Simulation summary

Crystal & System & Functional & Al 2p3/2 relative binding energy (substrate line set to zero) [eV] \\
\hline
hydroxyl-terminated alpha-Al2O3(1-102) with 4.1 terminal and 4.1 bridging OH groups per square nanometer & surface Al atom (bonded to 6 O; 1.5 Å below the surface's top heavy atom; one of 5 alike) & PBEsol ΔSCF on r2SCAN+rVV10 geometries & 0.22 \\